First-principles data

Calculations on Y4SiAs2Se in I-4m2 with r2SCAN meta-GGA yield a mean Bader basin volume (Y) of 15.8 Å³, a mean Bader basin volume (Si) of 34.6 Å³, a mean Bader basin volume (As) of 33.7 Å³ and a mean Bader basin volume (Se) of 31.6 Å³. With HSE06 hybrid DFT, we obtain for C11H9FN2O2 in P-1 a calculated band gap of 4.26 eV. With r²SCAN+U, we obtain for VOF2 in P1 a hole mass (at 6° from a) of 2.5 m_e and a hole mass (at 6° from the normal to the ac plane) of 11 m_e. Calculations on SrAgScTe3 in Cmcm with r²SCAN+rVV10 shifted to the HSE06 gap yield a calculated onset above band gap of 0.30 eV, an onset of direct absorption at 10 per μm of 2.16 eV, a direct absorption at 589 nm of 7.0 per μm and an efficiency of an ideal solar cell 0.5 μm thick by direct absorption of 23.1 %.